First-principles data

Task: estimate the r²SCAN result for Si dangling bond with two Si and one O back bonds near the interface of Si(001) with a HfO2/SiO2 stack (0.5 Å into the Si from interface 4, the lower (001) face of Si against SiO2, total charge +1, reaction: Si-F → bare Si + F in a nearby bond) (remark: one path at one site in one model; not checked against measurements).
Answer: energy of the transition state relative to the neutral passivated site alone and a hole at the valence edge of Si 2.67 eV and energy of the final state relative to the neutral passivated site alone and a hole at the valence edge of Si 1.72 eV